{"formula": "AlAgPtRu", "sg": "F-43m", "xc": "DFT (PBEsol)", "bulk elastic modulus [GPa]": 206}
{"formula": "NbMoPtAl5", "sg": "Pmm2", "xc": "MACE-MPA-0 (machine-learned potential)", "bulk elastic modulus [GPa]": 159}
{"formula": "Nb2Cr3Mo", "sg": "R-3m", "xc": "hybrid DFT (HSE06)", "bulk elastic modulus [GPa]": 253}
{"formula": "CoInF6", "sg": "R-3", "xc": "DFT (PBEsol)", "bulk elastic modulus [GPa]": 24}